Q: What does RPBE give for F at the Ru(0001)/Ti(0001) coincidence interface (areal solute density 1/1.01 nm⁻², commensurate 16:13 surface cells, θ = 13.9°, ε(Ti) = 2.2%, 2.2%) (remark: not checked against measurements; an idealized interface, with no sites tried inside the Ti; a lower structure may exist; a lower, rearranged form isn't counted)?
A: The segregation energy from a substitutional site in bulk Ru (negative if bound) (most stable site) is -5.09 eV.

Task: estimate the harmonic transition-state theory on rev-vdW-DF2 result for the reaction Ru(CH3)Cp(CO)2* → Ru(CH3)(CO)2* + (Cp)* on Ru(0001) precovered with 1.9 (Cp) per nm² (1.59 nm² cell) (remark: this method missed its lab check on clean surfaces' barriers; only an estimate, as no saddle converged; may be too fast, as any rise to the separated fragments isn't counted).
Answer: log10 of the forward rate constant in s⁻¹ (200 °C) 7.7, log10 of the forward rate constant in s⁻¹ (300 °C) 8.6, log10 of the forward rate constant in s⁻¹ (400 °C) 9.3 and log10 of the reaction probability per collision from the gas (300 °C, if the layer doesn't block it) 0.0

Q: What does rev-vdW-DF2 give for the band of the torsion of SH bonded to Zn (mixed with the torsion of SH2 bonded to Zn; one mode per cell) at the reacting site before the step S-H* + MoO2Cl2 → S-MoO2Cl* + HCl on cubic (zinc-blende) ZnS(110) with H2S adsorbed two-thirds molecularly and one-third dissociatively as SH and H, at one molecule per surface Zn site (1.2 nm² surface cell) (remark: not checked against measurements; less sure, as it couples to atoms that were held)?
A: The infrared intensity (per cell, field normal to the surface) is 0.1 km/mol.

Q: What does ωB97X-D3(BJ) give for the transition state for gas-phase ligand exchange between Pt(CH2CHCH2)2 and GeH4 to give PtH(CH2CHCH2) and GeH3CH2CHCH2 (step 2 of 2 on the singlet surface)?
A: The magnitude of the imaginary frequency is 213 cm-1, the Pt-Ge distance (additional bond between the two reactants) is 2.58 Å, the Pt-Ge Mayer bond order (additional bond between the two reactants) is 0.45 and the total Hirshfeld charge on the first reactant's atoms is 0.16 e.

Task: estimate the r2SCAN result for an In atom (bonded to 5 O; to 6 O without the defect; 2.66 Å from the defect) at an O vacancy (charge +2; the missing O was bonded to 2 In and 2 Ga; nearest metals In at 2.2 Å, Ga at 2.3 Å, Ga at 2.4 Å, In at 2.7 Å and Ga at 3.3 Å) in glassy InGaZnO4 (remark: not checked against measurements; a learned potential made the glass; without the cell's charged background, about 0.2 eV higher per unit of positive charge; with the core hole its sign may differ).
Answer: initial-state In 1s binding-energy shift (relative to its element's mean in the defect-free film) 0.35 eV and initial-state In 1s binding-energy shift (relative to the same atom without the defect) 0.38 eV

Task: estimate the rev-vdW-DF2 result for an ordered monolayer of the alcohol C18H38O (R-OH → RO* + ½ H2, R = octadecyl) on adsorbate-free TiN(100) (Γ = 3.2 molecules nm⁻², 2/cell) (remark: this kind of calculation missed its lab check; such changes were mostly too negative).
Answer: change in work function on coating 0.19 eV

Q: What does CCSD(T)//ωB97X-D3(BJ) give for the gas-phase proton-transfer reaction PtClI(CO)2 + HI → PtI2(CO)2 + HCl (remark: the same calculation in ωB97M-V missed its lab check on transition metals' reaction enthalpies)?
A: The reaction enthalpy at 298 K is -53.3 kJ/mol.

Q: What does harmonic transition-state theory on optB88-vdW//rev-vdW-DF2 give for the reaction Ni(tmeda)* → Ni(CH3N(CH2)CH2CH2N(CH3)CH3)* + H* on Al-terminated NiAl(100) (tmeda: tetramethylethylenediamine) (remark: the same calculation in rev-vdW-DF2 missed its lab check on barriers; the barrier may be too low, as DFT didn't follow the whole path)?
A: The log10 of the forward rate constant in s⁻¹ (200 °C) is 1.3, the log10 of the forward rate constant in s⁻¹ (300 °C) is 3.3, the log10 of the forward rate constant in s⁻¹ (400 °C) is 4.8 and the log10 of the backward rate constant in s⁻¹ (300 °C, per site at unit coverages) is -4.8.

Q: What does harmonic transition-state theory on RPBE//rev-vdW-DF2 give for the reaction I2* → 2 I* on Si-terminated MnP-type RhSi(011) (axes b < a < c) precovered with 8.8 Cl per nm² (1.58 nm² cell) (remark: the saddle has no imaginary mode on a rigid slab)?
A: The log10 of the backward rate constant in s⁻¹ (300 °C, per site at unit coverages) is -0.2.

Task: estimate the ωB97X-D3(BJ) result for Hf(N(CH3)2)4(g) + HCOOH(g) → Hf(N(CH3)2)3(HCOO)(g) + HN(CH3)2(g).
Answer: Hf-O distance (new bond in the first product) 2.27 Å, Hf-O Mayer bond order (new bond in the first product) 0.97, Hirshfeld charge on the Hf in the first product 0.72 e, H-N distance (new bond in the second product) 1.01 Å and H-N Mayer bond order (new bond in the second product) 0.98

Task: estimate the harmonic transition-state theory on optB88-vdW//rev-vdW-DF2 result for the reaction Mo(CH2CHCH2)Cp(CO)2* → Mo(CH2CCH2)Cp(CO)2* + H* on Mo(321) precovered with 10.8 NH per nm² (supercell area of 1.67 nm²) (remark: the same calculation in rev-vdW-DF2 missed its lab check on clean surfaces' barriers; may be too fast, as any rise to the separated fragments isn't counted).
Answer: log10 of the reaction probability per collision from the gas (300 °C, if the layer doesn't block it) -7.2

Q: What does transition-state theory with Eckart tunneling on PW6B95-D3(BJ)//ωB97X-D3(BJ) give for the gas-phase proton-transfer reaction Ta(CH3)(OH)2Cl2 + H2O → Ta(OH)3Cl2 + CH4 (remark: the same calculation in ωB97M-V missed its lab check on rates)?
A: The log10 of the rate constant in cm³ molecule⁻¹ s⁻¹ (100 °C, high-pressure limit) is -16.7, the log10 of the rate constant in cm³ molecule⁻¹ s⁻¹ (200 °C, high-pressure limit) is -16.1, the log10 of the rate constant in cm³ molecule⁻¹ s⁻¹ (300 °C, high-pressure limit) is -15.7 and the log10 of the rate constant in cm³ molecule⁻¹ s⁻¹ (400 °C, high-pressure limit) is -15.3.

Q: What does r²SCAN+rVV10 give for the reaction Si-N + HCl → Si-Cl + H-N of one molecule with one Si-N bond in Si4O5N2 with an amorphous structure (at one 1.75 Å bond picked for a low transition state, with the attacked Si bonded to 2 O and 2 N, and the leaving N to 3 Si at angles of 115° and 129° to the bond, in the product) (remark: a learned potential made the glass; the attacked bond doesn't fully break)?
A: The distance from the attacked Si to the leaving N is 1.95 Å, the distance from the attacked Si to the molecule's Cl is 2.23 Å, the distance from the molecule's Cl to the transferred H is 2.15 Å and the distance from the leaving N to the transferred H is 1.04 Å.

Task: estimate the r2SCAN result for a substitutional Zn impurity at the B site in c-BN (net spin 1 μB at charge 0 and 0 μB at charge -1).
Answer: mass-weighted displacement ΔQ between the charge states (0/-1) 0.36 amu^½ Å and largest displacement of an atom between the charge states (0/-1) 0.03 Å

Task: estimate the r2SCAN result for a Zn atom (bonded to 4 O; 3.43 Å from the defect) at interstitial H (charge +1; as a hydroxyl; nearest metals Zn at 2.2 Å, Ga at 2.3 Å, Zn at 2.4 Å, Zn at 2.6 Å and Ga at 2.6 Å) in amorphous Ga-Zn-O with Ga:Zn = 1:1 (remark: not checked against measurements; a learned potential made the glass; without the cell's charged background, about 0.2 eV higher per unit of positive charge; with the core hole its sign may differ).
Answer: initial-state Zn 1s binding-energy shift (relative to its element's mean in the defect-free film) 0.16 eV and initial-state Zn 1s binding-energy shift (relative to the same atom without the defect) 0.06 eV

Task: estimate the B3LYP-D4/C-PCM result for the transition state of the first step in aqueous-phase Sn-O cleavage of the SnO model compound Sn(OH)-OSnOH by HF plus H3O⁺ (3 further explicit waters, etchant at 1 mol/L, its parts already together, a path on which the metal first binds the new group; at this point: Sn-F forms).
Answer: Sn-O distance (bond to the leaving group) 2.140 Å, magnitude of the imaginary frequency 86 cm-1, Sn-F distance (forming bond) 2.988 Å and angle between the forming bond and the bond to the leaving group 75 degrees